With PBE0-D3(BJ)/SMD//B3LYP-D4, we obtain for the reaction of aqueous HCl with Ga(OH)2(H2O)-OZn(OH)(H2O)2 (a model cluster for oxides of In, Ga, Zn or Sn, including IGZO and ITO) that breaks the Ga-O bond (1 M pre-complexed etchant, +3 explicit H2O, new metal-ligand bond forms first) (remark: this method missed its lab check; the change with temperature is unreliable; the metal has fewer neighbors than in many solids, so may react far more easily than its film; the metal may hold too few waters; ωB97M-V's barriers on metals are below measured ones; forms with a further bridge, which can be much lower, were left out) a log10 of the Eyring rate per bond in s⁻¹ (80 °C, 1 mol/L of preassociated etchant) of 6.7.
With ωB97M-V/C-PCM//B3LYP-D4, we obtain for HF2⁻ attack on a SiH2(OH)-GeH3 cluster representing SiGe with Si–Ge bond rupture in aqueous medium (3 additional explicit H₂O, etchant at 1 mol L⁻¹, associative reaction path) (remark: this method missed its lab check; the change with temperature is unreliable; ωB97M-V's barriers for Ge and SiGe are far above those from measured etch rates) a log10 of the Eyring rate per bond in s⁻¹ (80 °C, 1 mol/L of etchant) of 3.8.
With LC-ωPBE-D3(BJ)/SMD//B3LYP-D4, we obtain for OH⁻ attack on a SiH(GeH3)(OH)-GeH3 cluster representing SiGe with Si–Ge bond rupture in aqueous medium (3 additional explicit H₂O, etchant at 1 mol L⁻¹, associative reaction path) (remark: this method missed its lab check; the change with temperature is unreliable; ωB97M-V's barriers for Ge and SiGe are far above those from measured etch rates) a log10 of the Eyring rate per bond in s⁻¹ (80 °C, 1 mol/L of etchant) of 4.4.
Calculations on the aqueous oxidation of the Si-H bond of SiH(SiH3)2-H (a cluster model of silicon) by H2O2 with NH3 (microsolvated by 3 additional waters, 1 M etchant with its components preassociated, oxidation via a stepwise route) with DLPNO-CCSD(T)/CBS//B3LYP-D4 plus ωB97M-V/SMD solvation (remark: this method missed its lab check; the change with temperature is unreliable) yield a log10 of the Eyring rate per bond in s⁻¹ (80 °C, 1 mol/L of preassociated etchant) of -4.1.
With PBE0-D3(BJ)/SMD//B3LYP-D4, we obtain for the aqueous cleavage of the Si-H bond of Si(OSiH3)3-H (a cluster model of silicon's native oxide) by HF with H3O⁺ (associative mechanism, 3 additional explicit waters, preformed etchant complex at 1 mol/L) (remark: this method missed its lab check; the change with temperature is unreliable) a log10 of the Eyring rate per bond in s⁻¹ (80 °C, 1 mol/L of preassociated etchant) of -3.2.
Calculations on Ge–Si oxidation by H2O2(aq) in SiGe modeled as the Ge(SiH3)3-SiH3 cluster (oxidation in a single elementary step, 1 molar etchant, 3 more waters included explicitly) with PBE0-D3(BJ)/SMD//B3LYP-D4 (remark: this method missed its lab check; the change with temperature is unreliable; ωB97M-V's barriers for Ge and SiGe are far above those from measured etch rates) yield a log10 of the Eyring rate per bond in s⁻¹ (80 °C, 1 mol/L of etchant) of -5.3.
With LC-ωPBE-D3(BJ)/SMD//B3LYP-D4, we obtain for the aqueous cleavage of the Si-O bond of Si(CH2Cl)(OH)2-OSiH3 (a cluster model of a low-k film or a silane's monolayer) by F⁻ (3 additional explicit H₂O, etchant at 1 mol L⁻¹, associative reaction path) (remark: this method missed its lab check; the change with temperature is unreliable) a log10 of the Eyring rate per bond in s⁻¹ (80 °C, 1 mol/L of etchant) of 0.1.
Calculations on the aqueous cleavage of the Ge-Si bond of Ge(OSiH3)3-SiH3 (a cluster model of SiGe under its native oxide) by water (3 further explicit waters, in pure water, direct path with no adduct) with r²SCAN-D4/SMD//B3LYP-D4 (remark: this method missed its lab check; the change with temperature is unreliable; ωB97M-V's barriers for Ge and SiGe are far above those from measured etch rates) yield a log10 of the Eyring rate per bond in s⁻¹ (80 °C, in pure water) of -13.4 and a log10 of the Eyring rate per bond in s⁻¹ (160 °C, in pure water) of -10.1.
Calculations on the aqueous cleavage of the Si-Si bond of SiF-Si under the dimer of a nine-atom cage cut from Si(100) and capped with H (a cluster model of silicon) by HF (3 further explicit waters, etchant at 1 mol/L, associative path) with PBE0-D3(BJ)/SMD//B3LYP-D4 (remark: this method missed its lab check; the change with temperature is unreliable) yield a log10 of the Eyring rate per bond in s⁻¹ (80 °C, 1 mol/L of etchant) of -1.8.
Calculations on the aqueous cleavage of the B-N bond of B(OH)2-NHBH2 (a cluster model of boron nitride) by HF2⁻ (3 further explicit waters, etchant at 1 mol/L, associative path) with DLPNO-CCSD(T)/CBS//B3LYP-D4 plus ωB97M-V/SMD solvation (remark: this method missed its lab check; the change with temperature is unreliable) yield a log10 of the Eyring rate per bond in s⁻¹ (80 °C, 1 mol/L of etchant) of 1.4.
With LC-ωPBE-D3(BJ)/SMD//B3LYP-D4, we obtain for F⁻-induced Ti–N scission under aqueous conditions in the TiF3-NH2 cluster model of an oxidized titanium nitride surface (1 M etchant, 3 more waters treated explicitly, bond from the metal to the incoming group forms first) (remark: this method missed its lab check; the change with temperature is unreliable; the metal has fewer neighbors than in many solids, so may react far more easily than its film; the metal may hold too few waters; ωB97M-V's barriers on metals are below measured ones) a log10 of the Eyring rate per bond in s⁻¹ (80 °C, 1 mol/L of etchant) of 7.2.
With PBE0-D3(BJ)/SMD//B3LYP-D4, we obtain for In–P bond cleavage in InCl2(H2O)-PH2 (a cluster model of InP) by HCl in aqueous solution (1 M pre-complexed etchant, +3 explicit H2O, new metal-ligand bond forms first) (remark: this method missed its lab check; the change with temperature is unreliable; the metal has fewer neighbors than in many solids, so may react far more easily than its film; the metal may hold too few waters; ωB97M-V's barriers on metals are below measured ones) a log10 of the Eyring rate per bond in s⁻¹ (80 °C, 1 mol/L of preassociated etchant) of 6.6.
With PBE0-D3(BJ)/SMD//B3LYP-D4, we obtain for the aqueous cleavage of the Si-N bond of Si(NH2)3-N(SiH3)2 (a cluster model of silicon nitride) by HF with acetic acid (3 further explicit waters, etchant at 1 mol/L, its parts already together, associative path) (remark: this method missed its lab check; the change with temperature is unreliable; probably overstates the barrier, as another protonated group would leave first; another path, with a much lower barrier, may be taken instead; ωB97M-V's Si-N barriers are far below those from measured etch rates) a log10 of the Eyring rate per bond in s⁻¹ (80 °C, 1 mol/L of preassociated etchant) of 0.2.
Calculations on OH⁻ attack on a GeH(GeH3)(SiH3)-SiH3 cluster representing SiGe with Ge–Si bond rupture in aqueous medium (3 extra explicit H2O, [etchant] = 1 M, direct route, no adduct) with PBE0-D3(BJ)/SMD//B3LYP-D4 (remark: this method missed its lab check; the change with temperature is unreliable; ωB97M-V's barriers for Ge and SiGe are far above those from measured etch rates) yield a log10 of the Eyring rate per bond in s⁻¹ (80 °C, 1 mol/L of etchant) of -8.1.
Calculations on Si-N bond breaking by aqueous N(CH3)4⁺/OH⁻ etchant in the Si nitride model cluster Si(NHSiH3)3-NH2 (associative mechanism, 3 additional explicit waters, preformed etchant complex at 1 mol/L) with LC-ωPBE-D3(BJ)/SMD//B3LYP-D4 (remark: this method missed its lab check; the change with temperature is unreliable; ωB97M-V's Si-N barriers are far below those from measured etch rates) yield a log10 of the Eyring rate per bond in s⁻¹ (80 °C, 1 mol/L of preassociated etchant) of 3.6.
Calculations on the Si-Si bond-breaking attack of H2F3⁻(aq) on the Si(SiH3)2(OH)-SiH3 cluster model of silicon (3 additional explicit H₂O, etchant at 1 mol L⁻¹, associative reaction path) with ωB97M-V/C-PCM//B3LYP-D4 (remark: this method missed its lab check; the change with temperature is unreliable) yield a log10 of the Eyring rate per bond in s⁻¹ (80 °C, 1 mol/L of etchant) of -0.9.
Calculations on the Zr–N hydrolysis step in wet etching of surface-oxidized zirconium nitride by pure water (Zr(OH)3-NHZr(OH)3 cluster) (microsolvated by 3 additional waters, hydrolysis in pure water) with ωB97M-V/C-PCM//B3LYP-D4 (remark: this method missed its lab check; the change with temperature is unreliable; rough, as its top isn't a saddle; the metal has fewer neighbors than in many solids, so may react far more easily than its film; the metal may hold too few waters; ωB97M-V's barriers on metals are below measured ones; forms with a further bridge, which can be much lower, were left out) yield a log10 of the Eyring rate per bond in s⁻¹ (80 °C, in pure water) of 6.9 and a log10 of the Eyring rate per bond in s⁻¹ (160 °C, in pure water) of 8.2.
Calculations on the aqueous cleavage of the Si-N bond of Si(NHSiH3)F2-NHSiH3 (a cluster model of silicon nitride) by H3PO4 (3 further explicit waters, etchant at 1 mol/L, associative path) with PBE0-D3(BJ)/SMD//B3LYP-D4 (remark: this method missed its lab check; the change with temperature is unreliable; ωB97M-V's Si-N barriers are far below those from measured etch rates) yield a log10 of the Eyring rate per bond in s⁻¹ (80 °C, 1 mol/L of etchant) of 6.1 and a log10 of the Eyring rate per bond in s⁻¹ (160 °C, 1 mol/L of etchant) of 5.4.
With LC-ωPBE-D3(BJ)/SMD//B3LYP-D4, we obtain for the hydrolysis of the Si-H bond of Si(GeH3)3-H (SiGe cluster model) in water (associative mechanism, in pure water, 3 extra water molecules treated explicitly) (remark: this method missed its lab check; the change with temperature is unreliable) a log10 of the Eyring rate per bond in s⁻¹ (80 °C, in pure water) of -10.1 and a log10 of the Eyring rate per bond in s⁻¹ (160 °C, in pure water) of -7.5.
Calculations on the aqueous cleavage of the Si-C bond of SiF3-CH(SiH3)2 (a cluster model of SiC or SiCO) by water (3 further explicit waters, in pure water, associative path) with r²SCAN-D4/SMD//B3LYP-D4 (remark: this method missed its lab check; the change with temperature is unreliable) yield a log10 of the Eyring rate per bond in s⁻¹ (80 °C, in pure water) of -7.4 and a log10 of the Eyring rate per bond in s⁻¹ (160 °C, in pure water) of -5.2.
Calculations on acid hydrolysis of the Si–O bond in the SiO2 cluster model Si(OH)3-OSiH3 by aqueous H3O⁺ (3 additional explicit H₂O, etchant at 1 mol L⁻¹, associative reaction path) with DLPNO-CCSD(T)/CBS//B3LYP-D4 plus ωB97M-V/SMD solvation (remark: this method missed its lab check; the change with temperature is unreliable; probably too high, as the hydronium must stay beside the bond) yield a log10 of the Eyring rate per bond in s⁻¹ (80 °C, 1 mol/L of etchant) of -2.4 and a log10 of the Eyring rate per bond in s⁻¹ (160 °C, 1 mol/L of etchant) of -1.5.
With LC-ωPBE-D3(BJ)/SMD//B3LYP-D4, we obtain for the aqueous cleavage of the Ge-H bond of GeH(GeH3)2-H (a cluster model of germanium) by acid hydrolysis with H3O⁺ (3 extra explicit H2O, [etchant] = 1 M, direct route, no adduct) (remark: this method missed its lab check; the change with temperature is unreliable; ωB97M-V's barriers for Ge and SiGe are far above those from measured etch rates) a log10 of the Eyring rate per bond in s⁻¹ (80 °C, 1 mol/L of etchant) of -10.1 and a log10 of the Eyring rate per bond in s⁻¹ (160 °C, 1 mol/L of etchant) of -7.5.
Calculations on the aqueous cleavage of the Ga-O bond of Ga(OH)2(H2O)-OSi(OH)3 (a cluster model of a silicate of Ga) by F⁻ (3 further explicit waters, etchant at 1 mol/L, a path on which the metal first binds the new group) with ωB97M-V/C-PCM//B3LYP-D4 (remark: this method missed its lab check; the change with temperature is unreliable; the metal has fewer neighbors than in many solids, so may react far more easily than its film; the metal may hold too few waters; ωB97M-V's barriers on metals are below measured ones; forms with a further bridge, which can be much lower, were left out) yield a log10 of the Eyring rate per bond in s⁻¹ (80 °C, 1 mol/L of etchant) of 4.7.
Calculations on the aqueous cleavage of the Si-C bond of Si(OH)3-C≡CH (a cluster model of a low-k film, as made or after a plasma) by HF2⁻ (3 additional explicit H₂O, etchant at 1 mol L⁻¹, associative reaction path) with DLPNO-CCSD(T)/CBS//B3LYP-D4 plus ωB97M-V/SMD solvation (remark: this method missed its lab check; the change with temperature is unreliable; B3LYP-D4 and ωB97M-V disagree, so the saddle may be misplaced) yield a log10 of the Eyring rate per bond in s⁻¹ (80 °C, 1 mol/L of etchant) of 2.3.
With PBE0-D3(BJ)/SMD//B3LYP-D4, we obtain for the aqueous cleavage of the Si-O bond of SiF3-OB(OH)2 (a cluster model of borosilicate glass) by OH⁻ (3 further explicit waters, etchant at 1 mol/L, associative path) (remark: this method missed its lab check; the change with temperature is unreliable) a log10 of the Eyring rate per bond in s⁻¹ (80 °C, 1 mol/L of etchant) of 3.5.
With PBE0-D3(BJ)/SMD//B3LYP-D4, we obtain for OH⁻ attack on a Si(NH2)3-NHCH3 cluster representing SiCN with Si–N bond rupture in aqueous medium (3 additional explicit H₂O, etchant at 1 mol L⁻¹, associative reaction path) (remark: this method missed its lab check; the change with temperature is unreliable; ωB97M-V's Si-N barriers are far below those from measured etch rates) a log10 of the Eyring rate per bond in s⁻¹ (80 °C, 1 mol/L of etchant) of -0.4.
With ωB97M-V/C-PCM//B3LYP-D4, we obtain for the aqueous reaction in which HF breaks the Ge-Ge bond of the Ge model cluster Ge(GeH3)(OH)2-GeH3 (3 additional explicit H₂O, etchant at 1 mol L⁻¹, associative reaction path) (remark: this method missed its lab check; the change with temperature is unreliable; ωB97M-V's barriers for Ge and SiGe are far above those from measured etch rates) a log10 of the Eyring rate per bond in s⁻¹ (80 °C, 1 mol/L of etchant) of -8.4.
Calculations on the aqueous cleavage of the In-O bond of InF2(H2O)-OIn(OH)2(H2O) (a cluster model of In2O3) by OH⁻ (3 further explicit waters, etchant at 1 mol/L, hydrolysis) with LC-ωPBE-D3(BJ)/SMD//B3LYP-D4 (remark: this method missed its lab check; the change with temperature is unreliable; the metal has fewer neighbors than in many solids, so may react far more easily than its film; the metal may hold too few waters; ωB97M-V's barriers on metals are below measured ones; forms with a further bridge, which can be much lower, were left out) yield a log10 of the Eyring rate per bond in s⁻¹ (80 °C, 1 mol/L of etchant) of 6.7.
Calculations on the aqueous cleavage of the Si-O bond of Si(OH)3-OSi(OH)3 (a cluster model of SiO2) by water (helped by acetic acid) (3 additional explicit H₂O, etchant at 1 mol L⁻¹, associative reaction path) with LC-ωPBE-D3(BJ)/SMD//B3LYP-D4 (remark: this method missed its lab check; the change with temperature is unreliable) yield a log10 of the Eyring rate per bond in s⁻¹ (80 °C, 1 mol/L of etchant) of -1.2.
With ωB97M-V/C-PCM//B3LYP-D4, we obtain for the aqueous cleavage of the Zn-O bond of Zn(OH)(H2O)2-OIn(OH)2(H2O) (a cluster model of an oxide of In, Ga, Zn or Sn, such as IGZO or ITO) by H2O2 (keeping its O-O bond) (1 M etchant, 3 more waters treated explicitly, bond from the metal to the incoming group forms first) (remark: this method missed its lab check; the change with temperature is unreliable; the metal has fewer neighbors than in many solids, so may react far more easily than its film; the metal may hold too few waters; ωB97M-V's barriers on metals are below measured ones; forms with a further bridge, which can be much lower, were left out) a log10 of the Eyring rate per bond in s⁻¹ (80 °C, 1 mol/L of etchant) of 7.5.
Calculations on the aqueous oxidation of the Si-H bond of Si(SiH3)(NH2)(OH)-H (a cluster model of silicon with nitrogen) by peracetic acid (with 3 extra water molecules treated explicitly, 1 mol L⁻¹ etchant, oxidation via a multistep mechanism) with LC-ωPBE-D3(BJ)/SMD//B3LYP-D4 (remark: this method missed its lab check; the change with temperature is unreliable; probably overstates the barrier, as another protonated group would leave first) yield a log10 of the Eyring rate per bond in s⁻¹ (80 °C, 1 mol/L of etchant) of 2.1.
Calculations on the aqueous cleavage of the Si-N bond of Si(NH2)3-N(SiH3)2 (a cluster model of silicon nitride) by water (helped by NH4⁺) (3 further explicit waters, etchant at 1 mol/L, associative path) with r²SCAN-D4/SMD//B3LYP-D4 (remark: this method missed its lab check; the change with temperature is unreliable; probably overstates the barrier, as another protonated group would leave first; another path, with a much lower barrier, may be taken instead; ωB97M-V's Si-N barriers are far below those from measured etch rates) yield a log10 of the Eyring rate per bond in s⁻¹ (80 °C, 1 mol/L of etchant) of 1.9.